First-principles data

Crystal & Symmetry & System & Method & Remark & Result \\
\hline
monoclinic HfO$_{2}$ & - & N-Si pair ($\mathrm{N_{O}}$–$\mathrm{Si_{Hf}}$), most stable configuration of each charge state & HSE & not checked against measurements & V$_{rel}$ (q = -1, E$_{F}$ = VBM) 2.6 Å³; V$_{rel}$ (q = -1, E$_{F}$ = CBM) 2.5 Å³; ∂E^f/∂ε$_{biax}$, (001) plane, tensile ε > 0, q = -1, E$_{F}$ = VBM 72 meV/%; dE^f/dε under [100] uniaxial tension, charge state -1, E$_{F}$ = E$_{V}$ -11 meV/% \\
diamond cubic Si & Fd$\bar{3}$m, #227 & Mg substitutional, most stable configuration of each charge state & DD-r2SCAN & - & V$_{rel}$ (q = -2, E$_{F}$ = VBM) 10.7 Å³; V$_{rel}$ (q = -2, E$_{F}$ = CBM) 16.2 Å³; ∂E^f/∂ε$_{biax}$, (001) plane, tensile ε > 0, q = -2, E$_{F}$ = VBM -84 meV/%; dE^f/dε under [110] uniaxial tension, charge state -2, E$_{F}$ = E$_{V}$ -39 meV/% \\
4H-SiC & P6$_{3}$mc, #186 & Cl-F pair ($\mathrm{Cl_{C}}$–$\mathrm{F_{i}}$), most stable configuration of each charge state & HSE & not checked against measurements & relaxation volume of the defect with charge 0 19.7 Å³; formation energy sensitivity to equibiaxial tensile strain in the (001) plane for the defect with charge 0, ∂E$_{form}$/∂ε -514 meV/%; rate of change of the formation energy with uniaxial-stress tensile strain along [100], q = 0, lowest value over orientations -238 meV/%; highest slope of formation energy vs. tensile strain among defect orientations, uniaxial stress along [100], charge 0 -168 meV/% \\
alpha-quartz SiO$_{2}$ & - & P substitutional on Si, most stable configuration of each charge state & r²SCAN & not checked against measurements & V$_{rel}$ (q = -1, E$_{F}$ = VBM) 7.9 Å³; V$_{rel}$ (q = -1, E$_{F}$ = CBM) -7.0 Å³; ∂E^f/∂ε$_{biax}$, (001) plane, tensile ε > 0, q = -1, E$_{F}$ = VBM -81 meV/%; lowest slope of formation energy vs. tensile strain among defect orientations, uniaxial stress along [100], charge -1, Fermi level at the valence band maximum -51 meV/%; strain coefficient of the formation energy (tension positive) for uniaxial loading along [100] with free lateral relaxation, most positive over orientations, charge -1, Fermi level at E$_{V}$ -23 meV/% \\